Computed values

amorphous InGaZnO4 of low density (5.53 g/cm³), O atom (neighbours Ga at 1.86 Å (which has 4 O), Zn at 1.94 Å (4 O), Zn at 2.06 Å (4 O), Zn at 2.09 Å (5 O); 2.32 Å from the defect) at an O vacancy (charge +2; the missing O was bonded to 1 In and 3 Zn; nearest metals Zn at 2.1 Å, In at 2.2 Å, Zn at 2.7 Å, Zn at 2.8 Å and Ga at 3.3 Å) / r²SCAN with half a core hole (remark: such values missed their lab check; a learned potential made the glass) / shift in the O K-edge absorption threshold with respect to the same atom without the defect 0.35 eV / O K-edge absorption centroid shift relative to the same atom without the defect -0.09 eV